First-principles data

[DLPNO-CCSD(T)/CBS//B3LYP-D4 plus ωB97M-V/SMD solvation] splitting of the Si–Cl bond in Si(SiH₃)₃–Cl (a cluster mimicking Si after halogen-based etching) by molecular water under aqueous conditions, +3 explicit H2O, pure H2O, associative (remark: this method missed its lab check; the change with temperature is unreliable): common logarithm of the transition-state theory (TST) rate per bond per second in pure water at 80 °C = 5.8, common logarithm of the transition-state theory (TST) rate per bond per second in pure water at 160 °C = 5.6
[HSE06 on r2SCAN geometries] amorphous InGaZnO4, Ga atom (bonded to 4 O; 2.68 Å from the defect) at interstitial H (charge -1; as a hydroxyl; nearest metals Ga at 2.4 Å, Ga at 2.5 Å, Ga at 2.7 Å, In at 2.8 Å and Ga at 2.9 Å) (remark: such values missed their lab check; a learned potential made the glass; it may ionize in a larger cell; metals trap two of the electrons, and in HSE06 such forms are almost never as stable as charge +1): C_Q(⁷¹Ga) = 21.5 MHz
[PBEsol on r2SCAN+rVV10 geometries] vacuum-separated HfO₂ (111) slab containing 5 cation planes and constructed from the non-centrosymmetric orthorhombic structure (space group Pca2_1), c-axis polarization, 5 H₂O added to each side of the slab, in-plane cell area 45 Å² (remark: not checked against measurements): polymorph energy of the bulk from which the slab was cut, measured from the monoclinic (P21/c) bulk = 60.0 meV per cation
[LAK on r2SCAN geometries] amorphous oxide with a metal composition of In:Ga:Zn = 1:3:2, O atom (bonded to 2 Ga and 1 Zn; to 2 Ga and 2 Zn without the defect; 2.68 Å from the defect) at interstitial H (charge -1; as H on metal; nearest metals Ga at 1.6 Å, Zn at 2.0 Å, Ga at 2.6 Å, Ga at 2.9 Å and Ga at 3.0 Å) (remark: such values missed their lab check; a learned potential made the glass; usually not the lowest form at this charge): ¹⁷O C_Q = 4.00 MHz
[RPBE] Sc at the Σ3 (111)[11̄0] STGB in bcc Mo, areal solute density 1.45 atoms/nm² (remark: the same calculation in r2SCAN missed its lab check): most negative segregation energy among the sites, from the most stable site in bulk Mo (negative = attractive) = -0.41 eV
[HISS] amorphous indium zinc oxide (In:Zn = 5:1 in atomic ratio) with interstitial hydrogen, 174-atom supercell, sample 4, EF at the CBM, referenced to ½H₂ (remark: a learned potential made the glass; not checked against measurements): formation energy of the most favorable site in the +1 charge state = -1.27 eV, lowest formation energy over sites at charge -1, considering only hydride configurations at -1 = 0.67 eV
[transition-state theory on r2SCAN+rVV10] β-Si₃N₄ (0001) surface with NH₂ and NH densities of 6.0 and 6.0 nm⁻², respectively, reaction N-WF5* + NH3 → N-WF4(NH2)* + HF (co-reactant's ligand exchange; following N-H* + WF6 → N-WF5* + HF; the grafted W is bonded to one N of the surface; one surface proton has also moved), surface cell area 1.50 nm² (remark: this method missed its lab check on barriers; the products lie above the transition state): log10 of the reaction rate per free site in s⁻¹ from the gas at 1 Torr and 100 °C = -4.5, log10 of the reaction rate per free site in s⁻¹ from the gas at 1 Torr and 200 °C = -3.4, log10 of the reaction rate per free site in s⁻¹ from the gas at 1 Torr and 300 °C = -2.7, log10 of the reaction rate per free site in s⁻¹ from the gas at 1 Torr and 400 °C = -2.2, log10 of the rate constant in s⁻¹ from the adsorbed state at 100 °C = 0.0, log10 of the rate constant in s⁻¹ from the adsorbed state at 200 °C = 2.2
[RPBE//r2SCAN+rVV10] TiN(111), with a full layer of O in the places of the next N, and H on one O in three, reaction Mo(MeCp)(CO)2(NO) → Mo(MeCp)(CO)(NO)* + CO (Mo(MeCp)(CO)2(NO) = dicarbonyl(methylcyclopentadienyl)(nitrosyl)molybdenum), 0.93 nm² cell (remark: r2SCAN+rVV10 missed its lab check on barriers): transition-state energy relative to the adsorbed state = 2.34 eV, apparent barrier (transition state vs. separated reactants) = 2.45 eV
[ωB97M-V//r2SCAN+rVV10] SiMe4 adsorbed on Ge(100)-(2×1), with one Cl on each dimer atom, coverage 0.78 per nm², intact (remark: not checked against measurements): adsorption energy (negative if bound) = -0.31 eV
[DFT-r2SCAN] wurtzite AlN with 25% B on the cation sublattice, the B atoms occupying only every other basal plane, relaxed lattice, Al₃₆B₁₂N₄₈ simulation cell (remark: the same calculation in r2SCAN+rVV10 missed its lab check): ε∞,⊥ = 4.41, high-frequency dielectric constant parallel to the c axis = 4.50
[RPBE//rev-vdW-DF2] C₆H₆/Ru(0001), 1.59 nm² surface supercell (remark: not checked against measurements): adsorption energy per adsorbate averaged over the adlayer, 0.6 per square nanometre, negative if bound = -0.65 eV, adsorption energy per adsorbate averaged over the adlayer, 1.3 per square nanometre, negative if bound = -0.51 eV, adsorption energy per adsorbate averaged over the adlayer, 1.9 per square nanometre, negative if bound = -0.45 eV, adsorption energy per adsorbate averaged over the adlayer, 2.5 per square nanometre, negative if bound = -0.16 eV
[scalar-relativistic r2SCAN] isolated neutral Be–Ag atom pair, lowest state found, E(AB) − E(A) − E(B) (remark: not checked against measurements): interatomic potential at 0.9 Å = 53.59 eV, interatomic potential at 1 Å = 32.68 eV, interatomic potential at 1.1 Å = 20.17 eV, interatomic potential at 1.2 Å = 12.45 eV, interatomic potential at 1.3 Å = 7.542 eV, interatomic potential at 1.4 Å = 4.326 eV